According to PBEsol, HfO8Ti3 (space group C2/m, #12) (under biaxial strain of +3% in the (100) plane) (remark: doubtful) has an energy difference ΔE with respect to the unstrained lattice of 19.50 meV atom⁻¹.